DFT results

formula & symmetry & system & theory & result & experiment \\
\hline
Mo3Cr3Si2 & R32 & +3% uniaxial strain along [0001] & PBEsol & lattice parameter a 6.573 Å; unit-cell edge length c 8.349 Å; density ρ 7.972 g cm⁻³; nearest-neighbor distance averaged over all atoms 2.412 Å; minimum first-shell coordination distance d$_{min}$ of Cr 2.353 Å; maximum first-shell bond length around chromium 2.938 Å & - \\
ZrSn$_{2}$GeSi$_{2}$N$_{8}$ & Pm & uniaxial strain ∥ [001]: -4.5%, transverse dimensions constant & PBE & nearest-neighbor distance averaged over all atoms 1.842 Å; minimum first-shell coordination distance d$_{min}$ of Ge 1.825 Å; maximum first-shell bond length around germanium 1.884 Å & - \\
ordered In$_{0.75}$Al$_{0.25}$Sb & Pmm2 & (100) in-plane biaxial strain of -0.75% & PBEsol & lattice parameter a 4.560 Å; b 9.001 Å; unit-cell edge length c 6.338 Å; density ρ 5.481 g cm⁻³; nearest-neighbor distance averaged over all atoms 2.726 Å; minimum first-shell coordination distance d$_{min}$ of In 2.787 Å & - \\
Ta$_{5}$NbN$_{6}$ & Imm2 & - & PET-OMat-S (machine-learned potential) & shear modulus (VRH average) 176.1 GPa; VRH Young's modulus 444.3 GPa & - \\
GeSnO$_{3}$ & Amm2 & - & PBEsol & average electron effective mass 0.35 mₑ & - \\
Sc$_{2}$B$_{3}$N$_{5}$ & Fmm2 & lattice parameters set to Al$_{2}$B$_{3}$N$_{5}$ values & rev-vdW-DF2 & nearest-neighbor distance averaged over all atoms 1.501 Å; avg. NN distance at the Sc site (3 neighbors) 1.965 Å & - \\
CdFeSSe & Cm & - & PBEsol & electronic density of states near the Fermi level (within about 0.4 eV) 0.759 states/eV per atom; maximum local spin moment 2.999 Bohr magnetons & - \\
14H-silicon carbide & - & - & HSE06@PBE & calculated minimum vertical band gap 3.983 eV & SiC (cubic, F-43m): smallest direct gap = 6.0 eV (300 K) \\
rutile GeO2 & P42/mnm & +2.25% biaxial strain in the (110) plane, other dimensions held & revPBE & calculated energy band gap 0.69 eV & unstrained GeO2 (rutile, P42/mnm): optical gap = 5.35 eV (direct-allowed transition) \\
Pb2SnTiO6 & P4mm & - & PBE & cell volume per atom 13.8 A^3/atom & - \\
CdI2-type nickel ditelluride & - & - & rev-vdW-DF2 & formation energy from the elements -0.24 eV/atom & formation enthalpy = -21 kcal/mol (298 K) \\
Mg5ZnO6 & P4/mmm & - & PBEsol & B$_{0}$ 165 GPa & - \\